* La2Pt4Ge3P (Pm): r²SCAN La 5d PDOS per atom integrated over occupied states 2.2, barycentre of the filled part of the La 5d band referenced to the Fermi energy -2.92 eV, La 4f PDOS per atom integrated over occupied states 0.2, barycentre of the filled part of the La 4f band referenced to the Fermi energy -2.20 eV, Pt 5d PDOS per atom integrated over occupied states 8.9, barycentre of the filled part of the Pt 5d band referenced to the Fermi energy -3.94 eV
* LaAuGe (P63mc): r²SCAN plasma frequency 1.55 eV, root-mean-square Fermi velocity 3.32 ×10⁵ m/s, ρ0λ product 86.6 ×10⁻¹⁶ Ω m², lowest plasma frequency ωp 0.94 eV, Drude plasma energy (maximum over directions) 1.77 eV, ρλ product along the best axis 68.6 ×10⁻¹⁶ Ω m²
* Nb4SnC2As (P-6m2): r²SCAN reflectivity (450 nm) 45 %, reflectivity (550 nm) 53 %, reflectivity (633 nm) 52 %, reflectivity (650 nm) 53 %
* La3YRu2 (C2/m), 99Ru Mössbauer spectrum: r²SCAN site-averaged isomer shift δIS (rel. to Ru metal) 0.28 mm/s
* CeBeSc2N4 (Cmcm): r²SCAN mh* (∥ c) 0.26 m_e, effective hole mass parallel to b 0.80 m_e, hole eff. mass (a direction) 0.90 m_e
* NbNi4Pt (F-43m): r²SCAN principal EFG component Vzz at the Nb site 0.00 ×10²¹ V/m², principal EFG component Vzz at the Ni site -0.54 ×10²¹ V/m², electric field gradient asymmetry η at the nickel nucleus 0.00, absolute value of eQV_zz/h at the nickel nucleus 2.11 MHz, max. NQR freq. (Ni) 1.06 MHz, principal EFG component Vzz at the Pt site 0.00 ×10²¹ V/m²
* Hf2ZrInB (P4/mmm): r²SCAN avg. Im ε_inter for λ from 800 to 2500 nm 4.9
* ZrRhIrSn (F-43m): r²SCAN ε′(633 nm) 14, Im(ε) at 633 nm 14
* Pt2ZrO6 (P-31m): r²SCAN avg. Bader charge (Pt) 1.68 e, avg. Bader charge (Zr) 2.71 e, avg. Bader charge (O) -1.01 e
* Mg5In2Sn2 (C2/m): r²SCAN calculated bandgap 0.00 eV
* Sc3Zr2N4 (C2/m): r²SCAN atomic volume 13.1 Å³ per atom
* La2RhAg2 (C2/m): r²SCAN dNN(Rh–Ag) 2.82 angstrom, dNN(La–Rh) 2.86 angstrom
* MgGa6Al (P4/mmm): r²SCAN imaginary dielectric function ε2 (interband only) at 3 eV 15, imaginary dielectric function ε2 (interband only) at 5 eV 3.3
* CrFeCoSi (F-43m): r²SCAN Cr-3d N(EF) per eV per Cr atom 0.96, Fe-3d N(EF) per eV per Fe atom 0.62, Co-3d N(EF) per eV per Co atom 0.085, Si-3p N(EF) per eV per Si atom 0.11
* La5MgZn6 (Immm): r²SCAN worst-axis resistivity scaling figure of merit ρ0 × λ 28.5 ×10⁻¹⁶ Ω m², spin polarisation of the current -11 %
* YRh6As4 (P-6m2): r²SCAN reflectivity (450 nm) 46 %, reflectivity (550 nm) 52 %, reflectivity (633 nm) 50 %, reflectivity (650 nm) 50 %
* Sr4MnN4 (P-1): r²SCAN shifted to the HSE06 gap calculated offset of the absorption onset above the band gap 0.23 eV, E_onset (direct absorption, α = 10/μm) 1.08 eV, direct absorption coefficient at 589 nm 17 per μm, theoretical maximum power conversion efficiency of a 0.5 μm thick solar cell from direct absorption 18.4 %
* ScTiFeSi2 (C2/m): r²SCAN Si 3p PDOS per atom integrated over occupied states 3.1, barycentre of the filled part of the Si 3p band referenced to the Fermi energy -3.33 eV
* Sr3Ga11 (Immm): r²SCAN avg. Bader charge (Sr) 1.32 e, avg. Bader charge (Ga) -0.36 e
* Fr2VCl6 (I4/mmm): r²SCAN+U+rVV10 ⟨μ_spin(V)⟩ including induced moments 1 μ_B
* GaSb4F13 (I-4): r²SCAN pressure derivative of the band gap -182 meV/GPa, calculated derivative of the band gap with respect to ln V 4.07 eV, calculated slope of the minimum direct gap vs. ln(V/V0) 3.43 eV, bulk modulus of elasticity 22.4 GPa
* Hf2Mn3Ni (R-3m): r²SCAN Fermi-level density of states g(EF) in the presence of SOC 0.65 per eV per atom, cohesive energy Ec including the spin-orbit interaction 4.64 eV atom⁻¹
* OsO(PO4) (C2/c): HSE calculated bandgap 1.90 eV
* Rb4NpF10 (I4/m): r²SCAN+U Fermi-level density of states 0.52 per eV per atom